{"formula": "BaAcAlS4", "sg": "P21/m", "xc": "r2SCAN+rVV10", "average volume per atom [A^3/atom]": 26}
{"formula": "tetragonal K₂MgSiSe₄", "sg": "I4̄2m", "xc": "r2SCAN+rVV10", "energy offset between the first and second valence bands [eV]": 0.16}
{"formula": "BaNi3Si2", "sg": "P63/mmc", "xc": "r²SCAN", "density of states at the Fermi energy [per eV per atom]": 0.59}
{"formula": "Sr2YRh4Sb3", "sg": "P-4m2", "xc": "r²SCAN", "average interband ε₂ between 800 and 2500 nm": 26}
{"formula": "monoclinic La₂RhZn", "sg": "P2₁/m", "xc": "r²SCAN", "bare intraband plasma frequency ħω_p [eV]": 3.18, "lowest of the three principal unscreened plasma energies [eV]": 2.94, "lowest plasmon excitation energy [eV]": 10.92, "−ε_1/ε_2 at 633 nm": 0.26, "absorptance averaged over the solar spectrum in the opaque limit [%]": 39, "T_lum (film thickness 10 nm) [%]": 30}
{"formula": "monoclinic Ag₄Zn₅Ga₂", "sg": "P2/m", "xc": "r²SCAN", "stiffness coefficient c46 [GPa]": 3.6}
{"formula": "monoclinic Na₃Cr₂PaS₆", "sg": "C2/m", "xc": "r²SCAN", "saturation magnetisation μ_0M_s [T]": 0.39, "electron spin polarisation at ε_F [%]": 100}
{"formula": "Sc3Pd", "sg": "Pnma", "xc": "r²SCAN", "Re ε_r at 633 nm wavelength": -2.9, "imaginary relative permittivity (2nk) at 633 nm": 19}
{"formula": "TbZn", "sg": "Pm-3m", "xc": "r²SCAN", "average Tb Bader charge [e]": 1.29, "average Zn Bader charge [e]": -1.29}
{"formula": "Ba2Ni3", "sg": "P-3m1", "xc": "r2SCAN+rVV10", "average Ba Bader charge [e]": 0.75, "average Ni Bader charge [e]": -0.46}
{"formula": "orthorhombic SrAu₂Ga", "sg": "Pnma", "xc": "r²SCAN", "spectral width of the hyperbolic regime [eV]": 0.00, "average interband ε₂ between 800 and 2500 nm": 42}
{"formula": "Na6CoF8", "sg": "Fm-3m", "xc": "r2SCAN+U", "magnetic moment [μ_B/atom]": 0.2}
{"formula": "monoclinic Sr₃Ce₂PaN₆", "sg": "C2/m", "xc": "r²SCAN", "free-carrier plasma frequency [eV]": 0.55, "Fermi velocity v_F (rms) [×10⁵ m/s]": 0.54, "figure of merit ρ_0λ [×10⁻¹⁶ Ω m²]": 97.7, "ħω_p,min [eV]": 0.54, "maximum plasma frequency [eV]": 0.57, "resistivity × MFP along the best axis [×10⁻¹⁶ Ω m²]": 91.0}
{"formula": "trigonal La₂YBi₃", "sg": "P3̄m1", "xc": "r2SCAN+rVV10", "rigidity modulus [GPa]": 32.1, "Young modulus [GPa]": 80.6, "Poisson ratio (ν)": 0.26, "density [g/cm^3]": 7.95, "bulk modulus [GPa]": 55.3, "universal elastic anisotropy index": 1.5}
{"formula": "monoclinic Rb₂NaGaO₃", "sg": "C2/m", "xc": "r²SCAN", "energy offset between the first and second valence bands [eV]": 0.04}
{"formula": "tetragonal Ru₂FeAl", "sg": "P4/mmm", "xc": "r²SCAN", "free-carrier plasma frequency [eV]": 3.21, "Fermi velocity v_F (rms) [×10⁵ m/s]": 2.78, "figure of merit ρ_0λ [×10⁻¹⁶ Ω m²]": 15.1, "ħω_p,min [eV]": 2.77, "maximum plasma frequency [eV]": 3.41, "resistivity × MFP along the best axis [×10⁻¹⁶ Ω m²]": 13.2}
{"formula": "tetragonal Pd₁₅CuIn₄", "sg": "P4/mmm", "xc": "r²SCAN", "bare intraband plasma frequency ħω_p [eV]": 4.19, "lowest of the three principal unscreened plasma energies [eV]": 3.77, "−ε_1/ε_2 at 633 nm": 0.29, "absorptance averaged over the solar spectrum in the opaque limit [%]": 34, "T_lum (film thickness 10 nm) [%]": 22, "spectral width of the hyperbolic regime [eV]": 0.00}
{"formula": "Ti3Ru4Al", "sg": "I4/mmm", "xc": "r²SCAN", "Ti 3d electron count per atom (filled states)": 2.7, "normalized first moment of the occupied Ti 3d projected density of states about E_F [eV]": -2.27, "Ru 4d electron count per atom (filled states)": 7.4, "normalized first moment of the occupied Ru 4d projected density of states about E_F [eV]": -2.39, "Al 3p electron count per atom (filled states)": 2.2, "normalized first moment of the occupied Al 3p projected density of states about E_F [eV]": -3.25}
{"formula": "EuRhIn", "sg": "Pnma", "xc": "r²SCAN", "E_form [eV per atom]": -0.7}
{"formula": "monoclinic Rb₂AgPuBr₆", "sg": "P2₁/c", "xc": "r2SCAN+U", "average Rb Bader charge [e]": 0.87, "average Ag Bader charge [e]": 0.57, "average Pu Bader charge [e]": 1.92, "average Br Bader charge [e]": -0.70}
{"formula": "monoclinic AgAu₃In", "sg": "P2₁/m", "xc": "r²SCAN", "ρ × λ (worst axis) [×10⁻¹⁶ Ω m²]": 15.6}
{"formula": "monoclinic Ca₃NCl₃", "sg": "P2₁/m", "xc": "HSE06", "calculated minimum direct band gap [eV]": 3.76, "bandgap calculated with spin–orbit coupling (SOC) [eV]": 3.76}
{"formula": "rhombohedral Y₇MnBr₁₂", "sg": "R3̄", "xc": "r2SCAN+rVV10", "average volume per atom [A^3/atom]": 31}
{"formula": "monoclinic PSe₃Cl", "sg": "P2₁", "xc": "r2SCAN+rVV10", "conduction-band effective mass along the [101] axis [m_e]": 0.45, "m_e* along b [m_e]": 1.1, "conduction-band effective mass along the [101̄] axis [m_e]": 2.3}
{"formula": "tetragonal RaSrCl₄", "sg": "P4/mmm", "xc": "r2SCAN+rVV10", "electron density-of-states effective mass [m_e]": 0.48, "300 K effective density of conduction-band states N_C [per cm³]": 8.2e+18, "gap to the next-higher conduction band [eV]": 0.75, "hole mass [m_e]": 1.8, "hole density-of-states effective mass [m_e]": 4.5, "VB effective density of states at room temperature [per cm³]": 2.4e+20}
{"formula": "trigonal CoTaTe₂", "sg": "P3m1", "xc": "r2SCAN+rVV10", "dE_g/dP [meV/GPa]": -4.9, "calculated ∂E_g/∂(ln V) [eV]": 0.19, "calculated rate of change of the minimum vertical gap with the natural logarithm of volume [eV]": -1.25, "bulk modulus [GPa]": 38.2}
{"formula": "monoclinic TlCuPO₄", "sg": "C2/c", "xc": "r2SCAN+U", "P–O nearest-neighbor distance [Å]": 1.51, "Cu–O nearest-neighbor distance [Å]": 1.92, "Tl–O nearest-neighbor distance [Å]": 2.58}
{"formula": "AgBi3O6", "sg": "P21/c", "xc": "r2SCAN shifted to the HSE06 gap", "n(0)": 2.50, "optical dielectric constant": 6.26, "real part of the complex refractive index at 589 nm": 2.83, "Δn (long-wavelength limit)": 0.086, "double refraction for 589 nm light": 0.183, "E_onset (direct absorption, α = 1/μm) [eV]": 2.32}
{"formula": "NaCoPO4", "sg": "P21/c", "xc": "r2SCAN+U", "P–O nearest-neighbor distance [Å]": 1.53, "Co–O nearest-neighbor distance [Å]": 1.95, "Na–O nearest-neighbor distance [Å]": 2.29}
{"formula": "orthorhombic CaAu₅Ge₂", "sg": "Immm", "xc": "r²SCAN", "N(E_F) with SOC [per eV per atom]": 0.30}
{"formula": "monoclinic Tl₂Ag₂PdO₆", "sg": "C2/m", "xc": "r²SCAN", "electron effective mass [m_e]": 0.51}
{"formula": "Be2(BO3)I", "sg": "R-3c", "xc": "HSE06", "calculated minimum direct band gap [eV]": 4.96, "bandgap calculated with spin–orbit coupling (SOC) [eV]": 4.60, "calculated minimum vertical band gap in the presence of SOC [eV]": 4.60}